DFT results

LAK on r2SCAN geometries gives an In atom (bonded to 5 O at 2.05 to 2.20 Å) (the lower in coupling of 2 such) in InGaZnO$_4$ in a low-density amorphous state at 5.24 g/cm³ (undefected host, quenched structure no. 1) (remark: such values missed their lab check, which had only other elements; a learned potential made the glass; the sign means little, as η is near 1) a quadrupole coupling constant C_Q of ¹¹⁵In of -236 MHz.